First-principles data

Calculations on Cl_O in amorphous Ga-Zn oxide (Ga:Zn = 1:1) (on a threefold-coordinated O site with Ga (1.84, 1.86 Å) and Zn (1.94 Å) neighbors in the pristine host) with r²SCAN (remark: a learned potential made the glass; not checked against measurements; one site in one model) yield an O vacancy filling energy relative to ½Cl2 (q = 0 empty, q = +1 filled, E_F at the CBM, negative if exothermic) of -1.43 eV and an O vacancy filling energy relative to ½Cl2 (q = +2 empty, q = +1 filled, E_F at the CBM, negative if exothermic) of -2.09 eV.
Calculations on chlorine incorporated in place of oxygen in the amorphous Ga2O3 network (at an O site with original Ga–O bond lengths of 1.83, 1.91 and 1.92 Å) with r²SCAN (remark: a learned potential made the glass; not checked against measurements; one site in one model) yield an O vacancy filling energy relative to ½Cl2 (q = 0 empty, q = +1 filled, E_F at the CBM, negative if exothermic) of -1.54 eV and an O vacancy filling energy relative to ½Cl2 (q = +2 empty, q = +1 filled, E_F at the CBM, negative if exothermic) of -2.34 eV.